Simulation summary

DFT-r2SCAN gives an In atom (bonded to 5 O; to 6 O without the defect; 2.59 Å from the defect) at interstitial H (charge -1; as a hydroxyl; nearest metals In at 2.5 Å, Zn at 2.6 Å, Ga at 2.6 Å, In at 2.6 Å and In at 3.0 Å) in amorphous multicomponent oxide with In, Ga and Zn cations in a mole ratio of 2:1:1 (remark: such values missed their lab check, which had only other elements; a learned potential made the glass; it may ionize in a larger cell; metals trap two of the electrons, and in HSE06 such forms are almost never as stable as charge +1; includes a lasting rearrangement of the glass) a quadrupole coupling C_Q of ¹¹⁵In of -161 MHz and a field-gradient asymmetry η of 0.37.